compound	symmetry	system	experiment	method	remark	result
In3NPAs	P3m1	neutral N vacancy, 24-atom cell	-	DFT-r2SCAN	-	DOS within ~0.4 eV of E$_{F}$ 0.175 states/eV per atom
LiPt$_{6}$Pd	P4/mmm, no. 123	-	-	DFT-PBE	-	a-axis length 3.911 Å; c lattice constant 7.848 Å
MgZnSSe	P3m1, no. 156	-	-	MACE-MPA-0+D3(BJ) (machine-learned potential)	-	heat of formation -1.0 eV per atom
Hf$_{4}$ZrSe$_{10}$	C2/m, no. 12	nanosheet, 1-layer	-	PBE+D3(BJ)	-	computed bandgap 0.5 eV
sapphire (Al$_{2}$O$_{3}$)	-	(0001) face, 4.3 Å slab	bulk Al2O3 (hR10, R-3c): band gap 8.7 eV (ceramic, >99% purity)	HSE06@PBE	-	computed bandgap 5.1 eV
α-Pt$_{2}$Si(101) surface	-	9.8 Å slab	-	DFT-PBEsol	-	mean nearest-neighbour distance 2.392 Å; vertical distance between the film's topmost and bottommost nuclei 7.683 Å; shortest interatomic contact 2.354 Å
In$_{2}$GaP$_{3}$(100) surface	I$\bar{4}$m2, no. 119	8.1 Å slab	-	WC	-	surface energy σ 0.7 J/m2
MgTaNbO$_{6}$	P4$_{2}$nm, no. 102	-	-	DFT-PBE	-	direction-averaged hole mass m$_{h}$ (harmonic mean) 2.045 m₀
Hf$_{2}$TiCN$_{2}$	P3m1, no. 156	F$_{C}$, 1 of 4 replaced	-	DFT-r2SCAN	doubtful	substitution energy -1.3 eV
SnCuO$_{2}$	P4mm, no. 99	nanosheet, 3 monolayers	-	PBE+D3+U+SOC	doubtful	E$_{vac}$ − E$_{F}$ 5.2 eV
fct CoPt(110) surface	-	3.8 Å slab	-	DFT-r2SCAN	-	E$_{vac}$ − E$_{F}$ 5.2 eV
TiVC2	R-3m	(10-10) surface, 4.3 Å film	-	PET-OMat-S (machine-learned potential)	-	surface energy σ 3.6 J/m2
Li3YBi2	P-3m1	(10-10) surface, 12.1 Å film	-	DFT-PBE	-	surface energy σ 0.8 J/m2
Mg3ZnO4	P21/m	F substituting for O (next to 3 Mg and 3 Zn), 1 in 16	-	SevenNet-l3i5 (machine-learned potential)	-	substitution energy 0.9 eV
AlGa$_{3}$P$_{4}$	P$\bar{4}$3m, no. 215	-	-	DFT-r2SCAN	-	ρ 3.674 g cm⁻³; mean nearest-neighbour distance 2.363 Å; a-axis length 5.460 Å; average distance d$_{avg}$ from Al to the 4 nearest atoms 2.363 Å; average distance d$_{avg}$ from Ga to the 4 nearest atoms 2.365 Å
D019 Ni$_{3}$Sn(0001) surface	-	6.3 Å slab	-	RPBE	doubtful: it includes the strain energy of another functional's geometry	surface energy σ 1.1 J/m2